Calculated properties

According to r2SCAN molecular dynamics, the recoil ejection of H from the surface of HF-dosed α-cristobalite SiO2(101) (4.9 nm⁻² HF on a surface with 4.9 nm⁻² F) (kick along the outward normal to the H atom and not to its ligands, which has 1 H-F bond to the surface or its ligands and lies 1.16 Å below the highest atom, 1.63 nm² cell at 0 K, one trajectory after a recoil of 7.445 eV, the departing fragment being the kicked atoms with any ligands that hung on them, less any that have broken away) has a local magnetic moment of the ejected fragment (atomic spheres) at 28.71 fs of 0.27 μB.